- F-transfer step from adsorbed SiH3F to the Mo(111) surface, SiH3F* → SiH3* + F*: r2SCAN+rVV10//rev-vdW-DF2 (remark: not checked against measurements) ΔE of reaction with adsorbates at infinite separation -1.65 eV
- one Al atom on a free-standing octahedral (1T) TiS2 monolayer missing one S atom from its upper face: rev-vdW-DF2 on r2SCAN+rVV10 geometries (remark: the same calculation in r2SCAN+rVV10 missed its lab check; a site away from the opening is lower) adsorption energy at the most stable site, relative to the isolated atom (positive = bound) 3.04 eV, lowest-energy-site energy with respect to an adatom on the pristine monolayer 0.24 eV
- 4H-silicon carbide, iron-on-carbon substitution (FeC), 4H host, 1×10²⁰ cm⁻³ of uncharged defects, Fe shifted off the k-type C site, akin to an interstitial next to a vacancy: HSE06 (partly with r2SCAN force constants) + T-matrix and Boltzmann transport (remark: the same calculation in r2SCAN missed its lab check; from a small supercell, whose images affect the defect strongly) average inverse phonon lifetime due to defects at 2 THz 0.62 ns⁻¹, average inverse phonon lifetime due to defects at 3 THz 5.4 ns⁻¹, average inverse phonon lifetime due to defects at 4 THz 100 ns⁻¹, average inverse phonon lifetime due to defects at 6 THz 210 ns⁻¹, average inverse phonon lifetime due to defects at 8 THz 150 ns⁻¹, average inverse phonon lifetime due to defects at 12 THz 150 ns⁻¹
- Mg adatom on a free-standing 1T-HfS2 monolayer with a nearest-neighbour S divacancy across the layer, one vacancy in the top and one in the bottom face: r2SCAN+rVV10 (remark: this method missed its lab check) adsorption energy at the most stable site, relative to the isolated atom (positive = bound) 1.69 eV, transition-state energy for penetration relative to the free atom 0.39 eV, energy relative to bulk Mg at its deepest site 0.12 eV, relative energy of the pass-through transition state (zero: Mg atom in its bulk) 2.20 eV, lowest-energy-site energy with respect to an adatom on the pristine monolayer -0.21 eV, ΔETS for passing through the sheet (ref. adatom on pristine sheet) 1.87 eV
- the gas-phase reaction TaF4(NEt2) → TaF4(NHEt) + C2H4: PBE0-D3(BJ) (remark: not checked against measurements) reaction enthalpy ΔHr at T = 298 K 88.9 kJ mol⁻¹, reaction entropy at 298 K and 1 bar 170 J/(mol K)
- COOH adsorbed on N-terminated ε-TaN(10-11): rev-vdW-DF2 net Bader charge of the adsorbate -1.13 e, adsorption-induced work function change at a coverage of one adsorbate per 1.12 nm² 0.19 eV, highest harmonic vibrational frequency of the adsorbate 3343 cm⁻¹
- bare Mo(110) surface relative to amorphous SiO2 with 4.1 OH nm⁻², initial uptake of MoCl5 after the inhibitor 1-octanethiol (100 Pa; a layer with a one-molecule gap in each cell wherever it stays), precursor gas at 10 Pa: transition-state theory on r2SCAN+rVV10 (no better than guessing on published processes) (remark: this method missed its lab check on sticking probabilities; first steps on ideal surfaces, not a film's selectivity; one patch of a glass that a learned potential made; the limits are for a further step that takes 1 s or no time; the slab has a lower form; this approach missed its lab check on selectivity; uptake on Mo(110) is rough; uptake on SiO2 may be too low) lower limit of log_10[R_uptake(Mo(110))/R_uptake(SiO2)] at 250 °C -0.3, maximum log10 ratio of uptake rates, Mo(110) over SiO2, at 250 °C (upper bound) 1.0
- non-crystalline Al2O3 with 7.2 surface OH groups per square nanometer, reaction OH* + BuCCH → C6H9* + H2O (BuCCH = 1-hexyne), 1.11 nm² slab cell, gas phase at 10 Pa: transition-state theory on optB88-vdW//r2SCAN+rVV10 (remark: r2SCAN+rVV10 missed its lab check on sticking probabilities; includes a surface proton's move; one patch of a glass that a learned potential made; the slab has a lower form) log10(r_net / s⁻¹) per site at 150 °C, competing reactions neglected -13.2, log10(r_net / s⁻¹) per site at 250 °C, competing reactions neglected -10.3, log10(r_net / s⁻¹) per site at 350 °C, competing reactions neglected -8.3, log10(r_net / s⁻¹) per site at 450 °C, competing reactions neglected -6.9
- beta-silicon nitride, osmium-on-silicon substitution (OsSi), M_tot = 1 μ_B at q = +1, M_tot = 0 μ_B at q = 0: HSE06 (remark: from an extrapolated curve; such barriers missed their lab check, and real ones can be far lower) classical hole-capture energy barrier from the crossing of the configuration-coordinate curves, initial charge 0 0.30 eV
- the gas-phase reaction Zr(tBu)(NMe2)3 → ZrH(NMe2)3 + Me2C=CH2: transition-state theory on PBE0-D3(BJ) (remark: not checked against measurements) log10 k_uni (s⁻¹) in the high-pressure limit at 200 °C -1.1, log10 k_uni (s⁻¹) in the high-pressure limit at 300 °C 1.5, log10 k_uni (s⁻¹) in the high-pressure limit at 400 °C 3.2
- nonpolar o-phase (Pbcn) HfO2 (110) film with 4 layers of metal ions and vacuum on both sides, indexed with a = 4.9 Å, b = 5.7 Å, c = 5.2 Å, no adsorbates: one-shot HSE06 on r2SCAN+rVV10 orbitals and geometries (remark: not checked against measurements; the k-mesh can miss a band edge) bulk-referenced electron affinity (average of the two surfaces) 1.21 eV
- gallium nitride (P63mc, No. 186), interstitial H at the ⟨a+c⟩ mixed TD, b = (1/3)⟨11-23⟩, u = [0001], gliding on (1-100), lowest-energy core of those found, linear defect density 1/(10.4 Å): r²SCAN (remark: this method missed its lab check in Si; may not be converged with the cell's size; the clean core glided as it trapped holes) defect–dislocation binding energy at EF = EV + 0.5 eV, positive for attraction 2.32 eV, defect–dislocation binding energy at EF = EV + 1.99 eV, positive for attraction 2.99 eV
- gaseous Pt(CO)2(NH3), name: amminedicarbonylplatinum: ωB97M-V//ωB97X-D3(BJ) (remark: not checked against measurements) IE_v 8.22 eV, adiabatic ionization energy 7.29 eV, adiabatic EA (anion relaxes to weakly associated fragments) 0.61 eV, negative-ion vertical detachment energy (ion made up of loosely held fragments) 1.17 eV
- 2L PtSe2 with antiparallel AbC-AcB stacking order, 1 GPa out-of-plane compression, bottom-to-top site notation, anions capitalized: LDA (remark: not checked against measurements) theoretical band-gap energy 0.3 eV
- gas-phase electron-impact dissociative ionization e + W(CO)4(NH3) → W(CO)3(NH3)⁺ + CO + 2e: B2GP-PLYP-D3(BJ)//ωB97X-D3(BJ) (remark: not checked against measurements) thermodynamic threshold energy at 0 K 9.29 eV
- splitting of chemisorbed SiHI2 into adsorbed SiHI and an iodine adatom on Si-terminated WSi2(112) with the tetragonal structure: optB88-vdW//rev-vdW-DF2 (remark: the same calculation in rev-vdW-DF2 missed its lab check; the path may rise further; only an estimate, as no saddle converged) forward activation barrier from the adsorbed reactant 0.47 eV